DFT results

HSE06 hybrid DFT predicts that Y2SbTe (R3m) has a formation energy of -1.46 eV atom⁻¹.
RPA@r2SCAN gives NiAlAs (F-43m) a formation energy of -0.44 eV atom⁻¹.
HSE12 gives WMoAl2 (Cmmm) a calculated band gap of 0.00 eV.
HSEsol+SOC predicts that BaAgZn2Ga (Imm2) (1 GPa) has a calculated band gap of 0.00 eV.
r2SCAN meta-GGA predicts that SrCa2Au (P4mm) has a lattice parameter a of 3.801 Å, a lattice constant c of 9.705 Å, a density ρ of 4.320 g/cm^3 and a mean nearest-neighbour distance of 3.337 Å.
HSE06 hybrid DFT gives Ba2LaO3F (P4/nmm) a cell volume per atom of 20.7 Å³ per atom.
vdW-DF-C09 predicts that Pd3Al2 (I4/mmm) has a density of electronic states g(E) within roughly 0.2 eV on either side of the Fermi level of 0.315 states/eV per atom.
PET-OMAD-S (machine-learned potential) gives HfTaTiSi6 (P2) (remark: without LO-TO splitting) a maximum zone-center phonon frequency (no LO-TO splitting) of 383 cm⁻¹.